At the DFT-r2SCAN level, the (10-11) surface of Nb3Ge2 [P63/mcm] shows a surface energy γ of 2.09 J/m^2.
At the DFT-r2SCAN level, Mg8CrPd40Sb7 [I4/mmm] shows a maximum local magnetic moment of 3.16 Bohr magnetons, a saturation magnetic polarisation J_s of 0.00 T, a modulus of the electron spin polarization P(E_F) of 0.00 % and a magnetic energy difference ΔE = E_other − E_FM (lowest-energy other order) of -8 meV per magnetic atom.
At the DFT-r2SCAN level, the point defect H_i in FeB-type TiSi shows a H–host binding energy for a single guest atom of -0.20 eV, a volume occupied by a single inserted H atom of 0.8 Å^3 and a H-induced change in net cell magnetic moment (one atom added) of 0.00 Bohr magnetons.
At the DFT-r2SCAN level, the (112) face of CaAu2 [Imma, orthorhombic] shows a work function of 3.75 eV.
According to DFT-r2SCAN, Cs2HfS3 [Cmcm, orthorhombic] has a V/N of 33.7 A^3/atom.
According to r2SCANh, ordered ZnGa1.875Al0.125GeN4 [I-4, tetragonal] has a formation energy of -0.54 eV per atom.
According to DFT-r2SCAN, MgIrB [P6_222, hexagonal] has a formation energy of -0.51 eV per atom.
At the r2SCAN+rVV10 level, Mn5B6 [Cmmm] shows a total magnetic moment per atom of 1.02 μ_B/atom.
According to DFT-PBEsol, Mg15Hf48GeN16 [Fmm2, orthorhombic] has an incompressibility of 123 GPa.
At the DFT-r2SCAN level, Ca2InPN4 [Pmn2_1, orthorhombic] shows a total magnetic moment per atom of 0.00 μ_B/atom.
At the DFT-HSE06 level, Sr4V4O11 [Pm, monoclinic] shows a formation energy of -2.85 eV per atom.
According to DFT-r2SCAN, YCo2GeC [Cmcm, orthorhombic] has a maximum local magnetic moment of 0.50 Bohr magnetons, a saturation magnetic polarisation J_s of 0.00 T, a modulus of the electron spin polarization P(E_F) of 0.00 % and a magnetic energy difference ΔE = E_other − E_FM (lowest-energy other order) of -4 meV per magnetic atom.
According to r2SCAN+rVV10, TlTa2S4 [Imm2, orthorhombic] has a V/N of 22.3 A^3/atom.
According to DFT-r2SCAN, O′3-type Na3Co2SbO6 has a V/N of 11.0 A^3/atom.
According to DFT-r2SCAN, the (102) surface of DyPd4P3 [P4/mmm] has a CH4 adsorption energy ΔE_ads in the molecular state from r2SCAN of -0.24 eV.
At the r2SCAN+rVV10 level, Ti3N2 [Immm, orthorhombic] shows a V/N of 11.3 A^3/atom.
According to an independent-particle absorption spectrum (r2SCAN, shifted to HSE06's gap), BaSr2O3 [P-3m1] (gap: HSE06, wavelength: 589, thickness: 500) has a theoretical absorption onset relative to the band gap of 0.01 eV, a real part of the complex refractive index at 589 nm of 1.90 and a birefringence Δn at 589 nm of 0.002.
At the r2SCAN+rVV10 level, the (011) face of BaYCuSe3 [Cmcm, orthorhombic] shows a surface energy γ of 0.65 J/m^2.
At the DFT-r2SCAN level, the neutral point defect Va_Ga in Au4Ga3Sb3 [P3m1, trigonal] (Ga-rich) shows a defect formation energy of -0.02 eV.
According to r2SCAN+rVV10, CaTe [P63/mmc] has an elongation of the crystal's equilibrium form of 1, a degree of flatness of the equilibrium particle shape of 1.02, a dominant facet family's share of the equilibrium crystal shape (ECS) area of 42 %, an area-weighted mean surface energy from the Wulff construction of 0.67 J/m^2, an E_f of a 5 nm nanoparticle of -1.715 eV per atom and a particle sphericity from the Wulff construction of 0.95.
According to DFT-r2SCAN, the (10-14) surface of Mg3IrO6 [R3] (remark: may be polar) has a surface energy γ of 1.39 J/m^2.
At the DFT-r2SCAN level, Co6Pd5 [P-1] shows an elongation of the crystal's equilibrium form of 1.057, a degree of flatness of the equilibrium particle shape of 1.04, a dominant facet family's share of the equilibrium crystal shape (ECS) area of 15 %, an area-weighted mean surface energy from the Wulff construction of 1.90 J/m^2 and an E_f of a 5 nm nanoparticle of 0.251 eV per atom.
According to DFT-r2SCAN, BiSbTe3 [R3m] (element: Sb) has an average screening contribution to the Sb 3d5/2 shift of 0.29 eV.
At the DFT-r2SCAN level, FeAg24Sn7 [Imm2, orthorhombic] shows a total magnetic moment per atom of 0.11 μ_B/atom.
At the DFT-HSE06 level, Ca5Sb2Te2 [Cmce] shows a theoretical bandgap energy of 1.31 eV.
At the DFT-r2SCAN level, La2MgMnO6 [R-3, rhombohedral] shows a D_calc of 6.46 g/cm3, an energy relative to competing phases of -74 meV atom⁻¹ and a cohesive energy (E_coh) of 6.18 eV per atom.
At the RPBE level, the (100) surface of Ti3InN [Pm-3m] shows a RPBE ΔE_ads(*N) of -3.37 eV.
According to DFT-r2SCAN, CaGeN2 [R-3m, rhombohedral] has a V/N of 11.2 A^3/atom.
According to the study of a magnetic slab (r2SCAN), Co2RuSn [Fm-3m] has a m_surf − m_bulk for the most magnetic element of 0.10 Bohr magnetons.
According to DFT-r2SCAN, the (001) surface of Tb3Cu4Ge4 [Immm] has a surface energy γ of 1.58 J/m^2.
According to DFT-r2SCAN, the (110) face of TaW [Fd-3m, cubic] has a ΔE_O* (r2SCAN) of -2.383 eV.
At the DFT-r2SCAN level, ZnSnNb2O8 [C2/c, monoclinic] shows a formation energy of -2.45 eV per atom.